## cubic MgTaRuCo [F-43m], Ni incorporated on the Co sublattice (Ni_{Co}), 1-in-8 replacement
MS0 results
near-Fermi-level density of states (DOS, window half-width ≈ 0.4 eV): 0.369 states/eV per atom

## Nb5Mo3 [P4/mmm], (110) surface, 9.1 Å film
DFT-HSE06 results
remark: doubtful: it includes the strain energy of another functional's geometry
γ_surf: 2.6 J/m^2